Calculated properties

With DFT (LDA), we obtain for Nb [Im-3m] a bulk modulus B of 194 GPa. Experiment gives it a bulk modulus of 170.2 GPa (298 K, isothermal).
Calculations on Ag(Mg) in GaMgO4Sc [R3m] (1 out of 4) with PBE0 (remark: doubtful) yield a theoretical largest E_g near the Fermi energy of 2.430 eV.
Calculations on neutral Cu(i) in Mn2O6Zn [P-31m] (periodic cell with 27 atoms) with AM05 (remark: doubtful) yield a density of states within about 0.4 eV of the Fermi energy of 0.393 states/eV per atom, a spin polarisation in the vicinity of the Fermi level of 78.79 %, a total magnetic moment per cell of 13.03 μ_B and a maximum site-projected spin moment of 2.428 μ_B.
With DFT (r2SCAN), we obtain for neutral V(Zn) in Ag2SrZn [R3m] (periodic cell with 32 atoms) a density of states within about 0.4 eV of the Fermi energy of 0.429 states/eV per atom.
Calculations on Al substituting for Pd in Pd2B [Pnnm] (1 in 16) with hybrid DFT (HSE06) (remark: doubtful: it includes the strain energy of another functional's geometry) yield a substitution energy of 0.9 eV.
Calculations on Cl(O) in CrO6ScSr3 [R-3c] (1 out of 24) with r2SCAN+rVV10 (remark: not the ground state) yield a total magnetic moment per cell of 11 μ_B and a maximum site-projected spin moment of 2.477 μ_B.
Calculations on a (010) film of GaAl2N3 (about 14 Å thick ({110} on the underlying cubic axes), with In for the outermost Al) with vdW-DF3-opt1 yield a CBM depth below vacuum of 4.1 eV.
Calculations on a neutral O interstitial in ZrMoAl6 [P4/mmm] (32-atom cell) with DFT (r2SCAN) yield a maximum atomic displacement in the host lattice of 0.150 Å.